First-principles data

According to HSE, the (11-20) surface plane of KScSe2 (space group No. 160) (5.9 Å film) has an electron affinity (EA) of 2.45 eV.
According to rev-vdW-DF2, the (100) surface plane of Pb4CdS5 (space group No. 71) (4.1 Å film) (remark: doubtful: the cells may differ in a second way, such as a distortion that only some of them made, so their differences needn't come from the stated change) has an electron affinity (EA) of 3.29 eV.